Calculated properties

Within r2SCAN, SmSnO (P4/nmm) is found to have an E_f of -2.13 eV per atom. Within HSE06, CaSr₂RhO₅ (Immm) (remark: doubtful: it includes the strain energy of another functional's geometry) is found to have an E_f of -2.13 eV per atom. Within PBEsol, Fe₃PdNi₁₂ (P4/mmm) is found to have an E_f of -0.05 eV per atom. Within SOGGA11, RhCu₄Ag₄ (I4/mmm) (remark: doubtful: it includes the strain energy of another functional's geometry) is found to have an E_f of 0.16 eV per atom.